an adlayer of dmap on Cu(111), 0.9 nm² cell, dmap: 1-dimethylamino-2-propoxide | rev-vdW-DF2 (remark: the surface itself rearranges; at best metastable in rev-vdW-DF2; a forced packing, past saturation) | work function of the adsorbate-covered surface at 5.5 per nm²: 3.79 eV | average net Bader charge on each adsorbate at 5.5 nm^-2: -0.56 e
cyclopentadienyl adsorbates on molybdenum (110), in-plane cell area 1.12 nm² | rev-vdW-DF2 | work function of the adsorbate-covered surface at 0.9 per nm²: 4.19 eV | average net Bader charge on each adsorbate at 0.9 nm^-2: -0.94 e | work function of the adsorbate-covered surface at 1.8 per nm²: 3.74 eV | average net Bader charge on each adsorbate at 1.8 nm^-2: -1.03 e | work function of the adsorbate-covered surface at 2.7 per nm²: 3.52 eV | average net Bader charge on each adsorbate at 2.7 nm^-2: -1.16 e